crystal; space group; system; theory; remark; result
gaseous AlCl(OEt); -; name: chloro(ethoxo)aluminium; binary-encounter-Bethe (BEB) theory on Hartree-Fock orbitals with an ωB97M-V threshold; not checked against measurements; "total electron-impact ionization cross section at 10 eV 0.251 Å²; total electron-impact ionization cross section at 12 eV 0.545 Å²; total electron-impact ionization cross section at 15 eV 1.75 Å²; total electron-impact ionization cross section at 20 eV 4.58 Å²; total electron-impact ionization cross section at 30 eV 8.59 Å²; total electron-impact ionization cross section at 50 eV 11.9 Å²"
an adatom of F on the S face on free-standing monolayer MoSSe (Janus 2H); -; -; rev-vdW-DF2; such values missed their lab check; "transition level above valence band (+1/0) 0.59 eV; transition level below conduction band (+1/0) 1.02 eV; transition level relative to the vacuum level (+1/0) -5.27 eV; transition level above valence band (0/-1) 1.10 eV; transition level below conduction band (0/-1) 0.51 eV; transition level relative to the vacuum level (0/-1) -4.76 eV"
hydroxylated monoclinic HfO₂(1̄11) surface (2.3 terminal OH/nm², 2.3 bridging OH/nm²); -; "Hf atom (in C3H8HfN; bonded to N, and to 3 O of the surface) of the adsorbed product of the step O-H* + (O)2Hf(NEtMe)2* → (O)3Hf(NEtMe)* + HNEtMe (earlier: Hf(NEtMe)4 binds at O-H and loses NEtMe as HNEtMe, then the grafted group loses NEtMe as HNEtMe to another O-H), adsorbed at a surface density of 0.76 × 10¹⁴ per cm²"; PBEsol ΔSCF on r²SCAN+rVV10 geometries; "its lab check passed, but had no case like this; the product may have lower forms; less sure for a transition metal in a compound"; core-level Hf 4f7/2 binding-energy shift (relative to the substrate's own line) -0.42 eV
single Ru adatom on a free-standing pristine 1T-PtSe₂ monolayer; -; transition-state structure for through-plane migration across the sheet; r²SCAN+rVV10; -; deformation energy of the sheet 2.83 eV
defective α-AlF₃(011̄2) surface with one AlF₃ added as an ad-unit; -; reaction Al* + 3 F* + 3 Ga(NMe2)3(g) → Al(NMe2)3(g) + 3 GaF(NMe2)2(g) at the added Al atom (originally bonded to 5 F), cell area 1.92 nm²; RPBE//r²SCAN+rVV10; r2SCAN+rVV10 missed its lab check on which materials etch; overall reaction energy per atom removed 2.47 eV
an isolated pair of neutral Ti and Sr atoms; -; lowest electronic state found, relative to the separate atoms; scalar-relativistic CCSD(T); "not checked against measurements; less sure, as one determinant describes the pair poorly"; "interaction energy (2.2 Å apart) 2.176 eV; interaction energy (2.4 Å apart) 1.520 eV"
Fe (single atom) / free-standing pristine 1L InSe; -; transition-state structure for through-plane migration across the sheet; r²SCAN+rVV10; -; deformation energy of the sheet 1.65 eV
amorphous Al₂O₃ surface with OH at an areal density of 7.2 nm⁻²; -; Ge atom (bonded to 4 Cl, and to O of the surface) of intact adsorbed GeCl4, adsorbed at a surface density of 0.90 × 10¹⁴ per cm²; PBEsol ΔSCF on r²SCAN+rVV10 geometries; "its lab check passed, but had no case like this; one small patch, and a learned potential made the glass; the surface is metastable, as it has a lower form; a 3p hole stands in for the 3d one; a bond of the surface opens"; core-level Ge 3d5/2 binding energy (from the vacuum level of the adsorbate-free surface, calibrated to one measured line) 37.27 eV
Si(110):H with one Si–H bond per top-layer atom; -; butanethiol adsorbed, supercell area of 1.25 nm²; optB88-vdW//r²SCAN+rVV10; not checked against measurements; molecular adsorption energy (negative if bound) -0.52 eV
β-Si₃N₄(0001) surface with 6.0 NH₂ and 6.0 NH groups per nm²; -; "N atom (in C10H24N3W; bonded to C and W; one of 2 alike) of the adsorbed product of the step N-H* + W(NtBu)2(NMe2)2 → N-W(NtBu)2(NMe2)* + HNMe2, adsorbed at a surface density of 0.67 × 10¹⁴ per cm²"; r²SCAN+rVV10; the product may have lower forms; "bond length N-C 1.45 Å; bond length N-W 1.78 Å; height above the adsorbate-free surface's top heavy atom 2.4 Å"
trigonal tantalum hemicarbide; P3̄m1; substitutional Ru on the Ta site; RPBE on r²SCAN geometries; not checked against measurements; solution energy (against bulk Ru and bulk Ta) 1.62 eV
Ta at the (11-23)[1-100] symmetric tilt grain boundary in hcp Ru; -; one solute atom per 0.83 nm²; RPBE; the same calculation in r2SCAN missed its lab check; segregation energy from a substitutional site in bulk Ru (negative if bound) (most stable site) -0.80 eV
amorphous InGaZnO₄ with a low mass density of 5.53 g cm⁻³; -; "O atom (bonded to 1 In and 3 Zn; 2.75 Å from the defect) at interstitial H (charge -1; as H on metal; nearest metals Zn at 1.6 Å, Zn at 1.7 Å, Zn at 2.9 Å, Zn at 3.1 Å and In at 3.3 Å)"; r2SCAN; "not checked against measurements; a learned potential made the glass; usually not the lowest form at this charge; without the cell's charged background, about 0.2 eV higher per unit of positive charge; with the core hole its sign may differ"; "initial-state O 1s binding-energy shift (relative to its element's mean in the defect-free film) 0.24 eV; initial-state O 1s binding-energy shift (relative to the same atom without the defect) -0.12 eV"
wurtzite-type Al₀.₆₇Sc₀.₃₃N with magnesium substituted on 8.33% and silicon on 8.33% of the cation sites; -; stress-free, Al₂₄Sc₁₆Si₄Mg₄N₄₈ SQS supercell, one configuration; LDA; -; "static permittivity perpendicular to c (at fixed strain) 9.98; static permittivity along c (at fixed strain) 14.56"
antipolar Pbca Hf₀.₅Zr₀.₅O₂ (100) slab in vacuum (6 cation layers); -; orientation referred to a 10.0 Å × 5.2 Å × 5.1 Å cell, cation planes alternately Hf and Zr, 1 surface O replaced 1:1 with NH per 27 Å² on each face; r²SCAN+rVV10; "not checked against measurements; sensitive to the arrangement of H; the k-mesh can miss a band edge"; electron affinity (from the bulk band edge, mean of both faces) 2.52 eV
one Pb atom on free-standing pristine monolayer GaSe; -; at the transition state for passing through; r²SCAN+rVV10; the top is a crossing of two electronic states; deformation energy of the sheet 4.82 eV